First-principles data

* clean (111) surface of rhodium, band of the antisymmetric deformation of CH3 bonded to Al and Rh (mixed with the antisymmetric deformation of CH3 bonded to Al; the higher in wavenumber of 2 such; one mode per cell) at the reacting site before the step Cl* + AlMe2* → AlMe2Cl (earlier: AlMe2Cl monomer dissociates at its bond to Cl), lateral cell size 1.0 nm²: rev-vdW-DF2 (remark: such values missed their lab check in r2SCAN+rVV10) harmonic normal-mode frequency 1401 cm^-1
* In1 P1, nearest-neighbor Si$_{\mathrm{In}}$–C$_{\mathrm{P}}$ pair, charge 0, C3v symmetry, local vibrational mode: the 3rd highest of 6 found about its light atoms, 2-fold degenerate: HSE06 at r2SCAN's lattice (remark: further local modes may be missing) harmonic vibrational frequency (64-site supercell, single k-point) 374 cm^-1
* (2×2)-O/Ir(111), 0.25 ML in fcc hollow sites, band of the bend of OH bonded to two Ir (mixed with the bend of CH bonded to two C and Ru; the lower in wavenumber of 2 such; one mode per cell) at the reacting site after the step RuCp2 → C10H9Ru* + H* (RuCp2 dissociates at a C-H bond of a ring), lateral cell size 1.0 nm²: rev-vdW-DF2 (remark: such values missed their lab check in r2SCAN+rVV10; the product may have lower forms) harmonic normal-mode frequency 768 cm^-1
* A-type La$_2$O$_3$, nearest-neighbor O$_{\mathrm{i}}$–Y$_{\mathrm{La}}$ pair, charge +2, at a 4-fold site of O, C1 symmetry, local vibrational mode: the 2nd highest of 2: PBEsol at r2SCAN's lattice (remark: its lab check passed, but had no case like this; the structure may be metastable in r2SCAN) mode frequency (harmonic) 899 cm^-1